We ran r²SCAN on the AcHf2N3(01-12) surface in P-3m1 and found that its work function φ is 2.41 eV.
We ran r²SCAN on the B2CoMo(001) surface in Pnma and found that its work function φ is 4.70 eV.
When the Cu2Sb2Sr(112) surface in P4/nmm is calculated with r2SCAN+rVV10, the work function φ is 4.10 eV.
We ran r²SCAN on the HfPt3(100) surface in Pmmn and found that its work function φ is 5.01 eV.